At the ωB97M-V//ωB97X-D3(BJ) level, the gas-phase dissociative electron attachment e⁻ + Hf(NMe2)2(NEtMe) → Hf(NMe2)2⁻ + NEtMe (remark: not checked against measurements) shows a thermochemical threshold energy at 0 K of 3.70 eV. At the DD-PBE0 on HSE06 geometries level, the Ga–Fe complex (Ga<sub>Si</sub>–Fe<sub>i</sub>) in diamond cubic silicon (charge 0, spin 3/2, about C3v symmetry, nucleus: Si with 1 Ga at 2.33 Å and 3 Si at 2.34 Å, 4.82 Å from the atom with the most spin) (remark: the isotropic part lacks core polarization) shows an isotropic ²⁹Si hyperfine coupling a of -4.66 MHz and an axial ²⁹Si hyperfine coupling b (A∥ = a + 2b) of -1.03 MHz. At the DD-PBE0 on HSE06 geometries level, an interstitial C atom (C<sub>i</sub>) in zinc blende Si<sub>0.5</sub>Ge<sub>0.5</sub> (an ordered alloy, charge +1, spin 1/2, about C2v symmetry, nucleus: C with 2 Si at 1.84 Å and 1 Ge at 1.88 Å, part of the defect and with the most spin) (remark: sensitive to the k-mesh) shows a net spin on the atom (in its Voronoi cell) of 0.438 electrons. At the harmonic transition-state theory on RPBE//rev-vdW-DF2 level, the reaction cyclo[C(CC)CCCHCHCH]* → cyclo[CCCCHCHCH]* + C2* on Ru(10-15) shows a log10 of the forward rate constant in s⁻¹ (200 °C) of 0.1, a log10 of the forward rate constant in s⁻¹ (300 °C) of 2.5, a log10 of the forward rate constant in s⁻¹ (400 °C) of 4.2 and a log10 of the backward rate constant in s⁻¹ (300 °C, per site at unit coverages) of 0.3.